Computed values

EuAl₃B₄O₁₂ [C2] | r²SCAN and HSE06 (remark: signs depend on the cell's orientation) | piezoelectric stress coefficient (e34) -0.41 C/m² | piezoelectric stress coefficient (e36) 0.23 C/m²
Pt₃P₂S₈ [P3̄m1] | r²SCAN and r²SCAN+rVV10 | static dielectric constant 6.7